compound	system	theory	remark	oxygen 1s core-level binding energy minus its mean value in the film without defects [eV]
a-InGaZnO4	O atom (neighbours Zn at 1.98 Å (which has 4 O), In at 2.08 Å (5 O), In at 2.13 Å (4 O), Ga at 2.32 Å (4 O); 2.23 Å from the defect) at an O vacancy (charge 0; the missing O was bonded to 1 In, 2 Ga and 1 Zn; nearest metals Ga at 1.5 Å, Ga at 1.7 Å, Zn at 2.2 Å, In at 2.4 Å and Ga at 3.5 Å)	LAK ΔSCF on r2SCAN geometries	not checked against measurements; a learned potential made the glass	0.06